First-principles data

| Compound | Symmetry | System | Method | Remark | Result |
|---|---|---|---|---|---|
| CsRbSe | #129 | - | DFT-PBEsol | - | electron effective mass 0.27 m_e |
| HfPdIn2 | #123 | - | hybrid DFT (HSE06) | doubtful: it includes the strain energy of another functional's geometry | formation energy -0.5 eV/atom |
| HfNi6Al | #187 | - | DFT-PBEsol | - | volume 12 Å³/atom |
| calcium monoaluminate | #227 | - | r2SCAN+D3(BJ) | - | hole mass (harmonic mean over directions) 2.749 m_e |
| BaPdCuGa | #160 | - | r2SCAN+SOC | - | volume 23 Å³/atom |
| La2BCl | #166 | - | DFT-PBEsol | doubtful | resistivity at 300 K 219 μΩ cm |
| BaSrMgMoO6 | #216 | - | MS0 | - | formation energy -2.8 eV/atom |
| HfZr2 | #187 | - | DFT-PBEsol | - | density of states within about 0.2 eV of the Fermi level 1.039 states/eV per atom; mean Fermi velocity 3.177 10⁵ m/s; Drude plasma energy (mean over directions) 4.205 eV; Drude plasma energy (in the basal plane) 4.297 eV; Drude plasma energy (along c) 4.014 eV; resistivity times mean free path, ρλ (mean over directions) 12.05 10⁻¹⁶ Ω m² |
| Ba2N2F | #15 | - | hybrid DFT (HSE06) | - | volume 20 Å³/atom |
| NiPt5Cu4Ga2 | #12 | pressure: 4 GPa | hybrid DFT (HSE06) | - | density of states within about 0.4 eV of the Fermi level 0.265 states/eV per atom |
| Ca6Mg3AgAu2 | #65 | - | MS0 | - | density of states within about 0.4 eV of the Fermi level 0.699 states/eV per atom |
| lithium hexafluoroniobate | #12 | - | DFT (r2SCAN) | - | mean electronic relative permittivity 2.129; long-wavelength refractive index (mean over directions) 1.459 |
| InGaB2N4 | Amm2 | - | DFT-PBEsol | without LO-TO splitting | highest zone-center phonon 928 cm-1 |
| BiAsS | #12 | pressure: 1 GPa | HSE06+D3(BJ) | doubtful | computed band gap 0.3 eV |
| SrCd3O4 | #221 | - | DFT-PBEsol | - | lowest optical phonon at the zone centre (negative if imaginary) 93.91 cm⁻¹ |
| Y2AlInO6 | #8 | - | hybrid DFT (HSE06) | - | lowest optical phonon at the zone centre (negative if imaginary) 86.30 cm⁻¹ |